DFT results

Within transition-state theory on rev-vdW-DF2//r2SCAN+rVV10 (no better than guessing on published processes), the initial uptake of MoO2Cl2 with no inhibitor on clean Mo(110) vs. amorphous InGaZnO₄ with 6.9 OH/nm² (precursor at 10 Pa) (remark: this method missed its lab check on sticking probabilities; first steps on ideal surfaces, not a film's selectivity; one patch of a glass that a learned potential made; the limits are for a further step that takes 1 s or no time; the slab has a lower form; this approach missed its lab check on selectivity; uptake on InGaZnO4 may be too high; uptake on Mo(110) may be too high) is found to have a lower bound on log10(r_uptake on Mo(110) / r_uptake on InGaZnO₄) at 400 °C of 0.0, a lower bound on log10(r_uptake on Mo(110) / r_uptake on InGaZnO₄) at 550 °C of 0.0, an upper bound on log10 of the uptake-rate ratio, Mo(110) to InGaZnO₄, at 400 °C of 3.5 and an upper bound on log10 of the uptake-rate ratio, Mo(110) to InGaZnO₄, at 550 °C of 5.9.